DFT results

According to LDA, Ba5 Hf4 Te13 (I4/mmm) (remark: doubtful: it includes the strain energy of another functional's geometry) has a formation energy of -1.2 eV per atom.
At the HSE06 level, Mo1 S6 Sr3 (C2/m) shows a formation energy of -1.3 eV per atom.
At the r2SCAN+D3(BJ) level, Cl5 Ge2 H1 (P21/c) shows a formation energy of -0.9 eV per atom.
At the MACE-MPA-0+D3(BJ) (machine-learned potential) level, Ba1 Ca2 O1 P2 Sr1 (I4mm) shows a formation energy of -1.8 eV per atom.
At the WC level, Ni3 W1 (P63/mmc) (remark: doubtful: it includes the strain energy of another functional's geometry) shows a formation energy of -0.1 eV per atom.
According to HSE06, Cr1 N5 Ti3 V1 (R3m) (remark: doubtful) has a formation energy of -1.5 eV per atom.
At the r2SCAN level, Al1 C1 N2 Ti4 (P-6m2) shows a formation energy of -1.3 eV per atom.
At the PBEsol level, Fe1 Ge3 Ir4 Sr2 (P-4m2) shows a formation energy of -0.5 eV per atom.
At the PBEsol level, Al1 Nb1 Ti2 (P4/mmm) shows a formation energy of -0.2 eV per atom.
According to PBEsol, In3BN2As2 (Cm) has a formation energy of 0.0 eV per atom.
At the PBEsol level, Mg1 Mo3 (Pm-3n) shows a formation energy of 0.3 eV per atom.
At the rVV10 level, Ag2 S3 (R-3m) shows a formation energy of 0.1 eV per atom.
According to MS1, ZrCoCu4 (F-43m) (remark: doubtful: it includes the strain energy of another functional's geometry) has a formation energy of -0.2 eV per atom.
At the vdW-DF-cx level, ordered Sn0.5Si0.5As (I-42d) shows a formation energy of 0.1 eV per atom.
According to HSE06, LuIn2 (P6/mmm) (remark: doubtful: it includes the strain energy of another functional's geometry) has a formation energy of -0.4 eV per atom.
At the r2SCAN level, ordered AuAlTe0.25Se1.75 (Pm) (remark: doubtful: it includes the strain energy of another functional's geometry) shows a formation energy of -0.6 eV per atom.
At the PBEsol level, Ni12MgSi3 (P4/mmm) shows a formation energy of -0.4 eV per atom.
According to WC, C8 Hf4 Mo1 Si3 (P3m1) (remark: doubtful: it includes the strain energy of another functional's geometry) has a formation energy of 0.1 eV per atom.
At the PBEsol level, PdGe3 (Pmmn) shows a formation energy of -0.1 eV per atom.
At the PBEsol level, Pb2ZrTiO6 (Fm-3m) shows a formation energy of -2.5 eV per atom.
According to PET-OMat-S (machine-learned potential), Cd3HgTe4 (Pc) has a formation energy of -0.4 eV per atom.
At the MACE-MPA-0 (machine-learned potential) level, Ir1 Os3 Ta12 (I4/mmm) shows a formation energy of -0.3 eV per atom.
According to PET-OMAD-S+D3(BJ) (machine-learned potential), ordered Mg0.4Hg0.6Se0.2S0.2Te0.6 (C2221) has a formation energy of -0.4 eV per atom.
At the LDA level, Al1 Mg2 Zn1 (P1) (remark: doubtful: it includes the strain energy of another functional's geometry) shows a formation energy of 0.0 eV per atom.